Calculated properties

compound & symmetry & method & mean distance from the Ni site to its 8 nearest neighbours [Å] \\
\hline
Mo₆NiTa₂ & C2/m, monoclinic & r2SCAN & 2.732 \\
MnNiSi & Cm, monoclinic & PBEsol & 2.453 \\
Au₂NiPd₃Sn₈ & Pm, monoclinic & r2SCAN & 2.687 \\
CoFe₂Ni₃ & Cm, monoclinic & PBEsol & 2.462 \\
Au₂CoNi₃Sn₈ & Pm, monoclinic & r2SCAN & 2.654 \\